DFT results

- gaseous RuO(OH)⁻, singlet, anion of: hydroxooxoruthenium: ωB97M-V//ωB97X-D3(BJ) (remark: a ground state's spin is unsure) quintet energy relative to the singlet without ZPE or thermal corrections 0.17 eV, E(triplet) − E(singlet) 0.18 eV
- gaseous OsBr4, name: osmium tetrabromide: PBE0-D3(BJ)//ωB97X-D3(BJ) (remark: a ground state's spin is unsure) quintet energy relative to the singlet without ZPE or thermal corrections -0.02 eV, E(triplet) − E(singlet) 0.24 eV